crystal, symmetry, case, theory, mean outward displacement of first-shell atoms from the defect site [Å], max. displacement of host atoms [Å]
C14 Mg2Y, P63/mmc, "neutral Y-on-Mg antisite defect (site 2 of 2), 36-atom cell", PBEsol, 0.078, 0.099
Te-I, -, "neutral vacancy, 27-atom cell", LDA, -0.076, 0.338
Al2InGaO6, P-3m1, "neutral vacant O site (next to 3 Al), 30-atom cell", PBE, -0.040, 0.063
Cd4HgS5, Cm, "neutral Hg-on-Cd antisite defect (site 4 of 4), 30-atom cell", PBE, 0.021, 0.023
Ga2AlP3, P3m1, "neutral P vacancy (next to 3 Al and 1 Ga), 24-atom cell", PBE, -0.134, 0.441
Mo6PtAl, Pm-3, "neutral Pt-on-Al antisite defect, 32-atom cell", PBE, 0.024, 0.024
Ba2ZrTiO6, Fm-3m, "neutral vacant O site, 30-atom cell", r2SCAN, 0.083, 0.102
In6AsSb5, P-4m2, "neutral As-on-Sb antisite defect (site 1 of 3), 24-atom cell", PBE, -0.130, 0.133
FeCoF4, Cmmm, "neutral vacant F site (next to 2 Co and 1 Fe), 24-atom cell", PBE, -0.129, 0.178
WPt6Al6, Cm, "neutral Al vacancy (site 4 of 4), 26-atom cell", PBEsol, -0.040, 0.176
Na5C3N6, Im-3m, "neutral vacant N site, 28-atom cell", PBE, -0.263, 0.320
Na2PbO2, P212121, "neutral vacant O site (next to 5 Na and 1 Pb), 40-atom cell", PBEsol, 0.112, 0.192
Ge8S2Se3Te3, Pm, "neutral vacant Se site (site 2 of 3), 32-atom cell", rVV10, -0.388, 0.491
Hf3MoC4, R-3m, "neutral Mo-on-Hf antisite (site 1 of 2), 32-atom cell", PBEsol, -0.055, 0.193
In2GaAs3, Cm, "neutral vacant In site (site 3 of 4), 36-atom cell", PBE, -0.307, 0.454
Cd2PI, P3m1, "neutral vacant P site, 36-atom cell", PBEsol, -0.367, 2.501
WMoS2Te2, P3m1, "neutral vacant S site (next to 3 W), 24-atom cell", PBE+D3(BJ), -0.070, 0.082
CdZnS2, R3m, "neutral vacant Cd site (site 2 of 2), 32-atom cell", PBEsol, -0.214, 0.228
TiPtSi, Pnma, "neutral vacant Ti site, 24-atom cell", r2SCAN, -0.017, 0.120
Mn2CoAl, F-43m, "neutral Al-on-Co antisite defect, 32-atom cell", r2SCAN, 0.111, 0.123
Ga2Al2SiO8, C2/m, "neutral vacant O site (next to 1 Ga and 2 Si), 26-atom cell", PBEsol, -0.085, 0.421
GeSb2Te4, R-3m, "neutral Te-on-Ge antisite defect, 28-atom cell", r2SCAN, 0.115, 0.115
TiV3O8, Cmmm, "neutral vacant vanadium site (site 2 of 2), 24-atom cell", PBEsol, 0.164, 0.324
AlSb, Cmc21, "neutral Al vacancy, under -1% of biaxial strain in the (10-10) plane, 32-atom cell", PBE, -0.310, 0.338